Formula	Functional	Remark	Spin moment of Er [μB]	experimental value
hcp erbium	revPBE	4f moments left out	0.00	ordered moment = 9 μB (hcp, for Er, neutron diffraction)